According to r2SCAN+U, Ba3Fe2MoO9 (P-3m1) has a gap slope with pressure of -19.4 meV/GPa, a calculated gap slope with log volume of 2.81 eV, a calculated least direct gap slope with log volume of 2.58 eV, a log moment slope with log volume of 0.02 and a hydrostatic bulk modulus of 145 GPa.
At the r2SCAN level, Sc2GeS4 (Pnma) shows a gap slope with pressure of -38.6 meV/GPa, a calculated gap slope with log volume of 1.68 eV, a calculated least direct gap slope with log volume of 1.25 eV and a hydrostatic bulk modulus of 43.4 GPa.
According to r2SCAN+rVV10, K4SiS4 (P42/nmc) has a gap slope with pressure of 149 meV/GPa, a calculated gap slope with log volume of -3.83 eV, a calculated least direct gap slope with log volume of -3.83 eV and a hydrostatic bulk modulus of 25.6 GPa.
At the r2SCAN level, Sc2Mo3O12 (Pbcn) shows a gap slope with pressure of 73.0 meV/GPa, a calculated gap slope with log volume of -2.22 eV, a calculated least direct gap slope with log volume of -2.36 eV and a hydrostatic bulk modulus of 30.4 GPa.
According to r2SCAN+rVV10, C11H12N2OS (P-1) has a gap slope with pressure of -111 meV/GPa, a calculated gap slope with log volume of 1.37 eV, a calculated least direct gap slope with log volume of 0.98 eV and a hydrostatic bulk modulus of 12.3 GPa.
According to r2SCAN+rVV10, La3NTe3 (C2/m) has a gap slope with pressure of -67.1 meV/GPa, a calculated gap slope with log volume of 3.30 eV, a calculated least direct gap slope with log volume of 2.13 eV and a hydrostatic bulk modulus of 49.2 GPa.
At the r2SCAN+rVV10 level, Li2Mg[B6O7(OH)6]2·2H2O (P-1) shows a gap slope with pressure of 148 meV/GPa, a calculated gap slope with log volume of -4.01 eV, a calculated least direct gap slope with log volume of -4.64 eV and a hydrostatic bulk modulus of 27.0 GPa.
At the r2SCAN+rVV10 level, Ba5As2OSe (Cmc21) shows a gap slope with pressure of -23.1 meV/GPa, a calculated gap slope with log volume of 0.71 eV, a calculated least direct gap slope with log volume of 0.71 eV and a hydrostatic bulk modulus of 30.7 GPa.